Simulation summary

When the gas-phase reaction ZrCp2Cl2 + HF → ZrCpFCl2 + CpH is calculated with ωB97M(2)//PBE0-D3(BJ) (remark: not checked against measurements; the barrier from the reactants' complex may be much higher), the one-step activation enthalpy at 298 K relative to the separated reactants is 97.6 kJ mol⁻¹.
When the gas-phase reaction TeH(CF3) → Te + CHF3 is calculated with CCSD(T)//PBE0-D3(BJ) (remark: not checked against measurements; the products need a change of spin), the ΔH^‡(298 K), single step is 203.7 kJ mol⁻¹.
When the gas-phase reaction GaCl2(O2CH) → GaHCl2 + CO2 is calculated with CCSD(T)//PBE0-D3(BJ) (remark: not checked against measurements), the ΔH^‡(298 K), single step is 167.5 kJ mol⁻¹.
We ran rev-vdW-DF2//PBE0-D3(BJ) on the gas-phase reaction AlH2(MeCp) → AlH3 + cyclo[C(CH2)CHCHCHCH] (remark: the same calculation in ωB97M-V missed its lab check on main-group barriers; the saddle lies below the separated products; a bond opens before this saddle, over an unknown barrier) and found that its ΔH‡_298 (single step) is 161.0 kJ mol⁻¹.
We ran ωB97M-V//ωB97X-D3(BJ) on the gas-phase reaction Ru(chd)(CO)2 + SiH3NHSiH3 → RuH(N(SiH3)2)(chd)(CO)2 (second reactant: a molecular model of an imide bridge; surface modeled: silicon nitride; chd: 1,3-cyclohexadiene) (remark: not checked against measurements; part of the path wasn't followed, so the barrier may be higher) and found that its singlet TS enthalpy relative to isolated reactants (T = 298 K) is 51.4 kJ mol⁻¹.
When the gas-phase reaction SiH3(NsBu2) + HF → SiH2F(NsBu2) + H2 is calculated with ωB97M-V//PBE0-D3(BJ) (remark: not checked against measurements; the barrier from the reactants' complex may be much higher), the one-step activation enthalpy at 298 K relative to the separated reactants is 105.7 kJ mol⁻¹, the ΔG‡ (298 K, 1 bar), one step, relative to separated reactants is 151 kJ mol⁻¹, the ΔG‡ (500 K, 1 bar), one step, relative to separated reactants is 182 kJ mol⁻¹ and the ΔG‡ (700 K, 1 bar), one step, relative to separated reactants is 213 kJ mol⁻¹.
We ran ωB97M-V//PBE0-D3(BJ) on the gas-phase reaction AlH2(tBu) → AlH + isobutane (remark: not checked against measurements) and found that its ΔH^‡(298 K), single step is 240.2 kJ mol⁻¹, its Gibbs free energy of activation at 298 K and 1 bar (one step) is 244 kJ mol⁻¹, its Gibbs free energy of activation at 500 K and 1 bar (one step) is 246 kJ mol⁻¹ and its Gibbs free energy of activation at 700 K and 1 bar (one step) is 248 kJ mol⁻¹.
When CrO$_2$Cl$_2$ + HCOOH → CrO$_2$(HCOO)Cl + HCl (gas-phase protonolysis) is calculated with ωB97M-V//ωB97X-D3(BJ) (remark: this method missed its lab check on activation energies), the singlet TS enthalpy relative to isolated reactants (T = 298 K) is 58.3 kJ mol⁻¹.
When the gas-phase reaction Al(OEt)3 → AlH(OEt)2 + MeCHO is calculated with ωB97M-V//PBE0-D3(BJ) (remark: not checked against measurements; the saddle lies below the separated products), the ΔH^‡(298 K), single step is 162.3 kJ mol⁻¹, the Gibbs free energy of activation at 298 K and 1 bar (one step) is 163 kJ mol⁻¹, the Gibbs free energy of activation at 500 K and 1 bar (one step) is 162 kJ mol⁻¹ and the Gibbs free energy of activation at 700 K and 1 bar (one step) is 160 kJ mol⁻¹.
When the gas-phase abstraction SiH3Cl + H → SiH3 + HCl is calculated with ωB97M-V//ωB97X-D3(BJ) (remark: this method missed its lab check on activation energies; a lower saddle may exist), the doublet TS enthalpy relative to isolated reactants (T = 298 K) is 82.0 kJ mol⁻¹.
We ran PBE0-D3(BJ)//ωB97X-D3(BJ) on the gas-phase ligand exchange WCl6 + SiH2Cl2 → WHCl5 + SiHCl3 (remark: not checked against measurements) and found that its singlet TS enthalpy relative to isolated reactants (T = 298 K) is 86.2 kJ mol⁻¹.
When the gas-phase reaction TaH5 + H2S → TaH4(SH) + H2 is calculated with ωB97M(2)//PBE0-D3(BJ) (remark: not checked against measurements; the reactants first form a complex; the barrier from the reactants' complex may be much higher), the one-step activation enthalpy at 298 K relative to the separated reactants is -14.1 kJ mol⁻¹.
When NiCl$_2$ + HCOOH → Ni(HCOO)Cl + HCl (gas-phase protonolysis) is calculated with PBE0-D3(BJ)//ωB97X-D3(BJ) (remark: the same calculation in ωB97M-V missed its lab check on activation energies; the saddle lies below the separated products), the enthalpy barrier at 298 K with respect to the free reactants on the triplet potential energy surface is -26.7 kJ mol⁻¹.
When the gas-phase silylation SnCl4 + SiH2Cl2 → Sn(SiHCl2)Cl3 + HCl is calculated with ωB97M-V//ωB97X-D3(BJ) (remark: not checked against measurements), the singlet TS enthalpy relative to isolated reactants (T = 298 K) is 219.8 kJ mol⁻¹.
When the gas-phase reaction Mg(NEt2)2 + NH3 → Mg(NH2)(NEt2) + HNEt2 is calculated with CCSD(T)//PBE0-D3(BJ) (remark: not checked against measurements; the saddle lies below the separated products; the reactants first form a complex; the barrier from the reactants' complex may be much higher), the one-step activation enthalpy at 298 K relative to the separated reactants is -47.6 kJ mol⁻¹.
When the gas-phase reaction ZnMe(NHiPr) → ZnHMe + HN=CMe2 is calculated with CCSD(T)//PBE0-D3(BJ) (remark: not checked against measurements), the ΔH^‡(298 K), single step is 157.3 kJ mol⁻¹.